## trigonal EuAl2Si2 (P-3m1, #164), +1.5% strain applied along the [0001] axis
WC results
maximum site-projected spin moment: 6.682 μ_B